{"formula": "4H-SiC", "case": "C interstitial, 4H polytype, charge -1, Cs symmetry, local vibrational mode: the 4th highest of 4, in a phonon gap", "xc": "r2SCAN", "remark": "its lab check passed, but had no case like this", "harmonic frequency [1/cm]": 661, "harmonic vibrational wavenumber after ¹²C → ¹³C isotopic substitution of the defect's C [1/cm]": 654}